We ran HSE06 hybrid DFT on a Zr atom (bonded to 1 H at 1.97 Å and 7 O at 2.03 to 2.38 Å; bonded to the added H; 1.0 Å into the orthorhombic Hf0.5Zr0.5O2 from the interface) at interstitial H (charge -1; 1.1 Å into the orthorhombic Hf0.5Zr0.5O2 from the interface) in a stack of o-Hf0.5Zr0.5O2(100) on a-SiO2 (remark: one small model of the interface; the alloy is an ordered stand-in) and found that its IAO atomic charge of zirconium in the electronic ground state is 1.54 e.
We ran HSE06 hybrid DFT on a Zr atom (bonded to 6 O at 1.97 to 2.25 Å; 6.0 Å into the amorphous ZrO2 from the interface) in a stack of amorphous ZrO2 film on amorphous Al2O3 (remark: one small model of the interface) and found that its IAO atomic charge of zirconium in the electronic ground state is 1.60 e.
We ran HSE06 hybrid DFT on a Zr atom (bonded to 6 O at 1.97 to 2.21 Å; 4.9 Å into the amorphous Hf0.5Zr0.5O2 from the SiO2/Hf0.5Zr0.5O2 interface nearest the channel's upper face) in a stack of Hf0.5Zr0.5O2/SiO2 bilayer on (001) silicon (remark: one small model of the interface) and found that its IAO atomic charge of zirconium in the electronic ground state is 1.60 e.
We ran HSE06 hybrid DFT on a Zr atom (bonded to 5 O at 1.88 to 2.22 Å; 1.3 Å into the monoclinic ZrO2 from the interface) in a stack of monoclinic ZrO2(001) slab supported on non-crystalline SiO2 (remark: one small model of the interface) and found that its IAO atomic charge of zirconium in the electronic ground state is 1.61 e.